## (100)-oriented Ti₂Al₃ surface [I4/mmm, no. 139], film thickness 7.0 Å
PBEsol results
work function φ: 3.7 eV

## (100)-oriented Y₅SbBi₄ surface [I4/m, no. 87], film thickness 9.8 Å
PBEsol results
work function φ: 4.0 eV

## Hf₃RuPd₂, slab model of the (110) surface, thickness of about 9 Å, with substitution of the outermost Pd by Rh
HSE06 results
work function φ: 4.1 eV

## (100)-oriented CuZn₈ surface [I4/mmm, no. 139], film thickness 8.0 Å
r2SCAN results
work function φ: 4.3 eV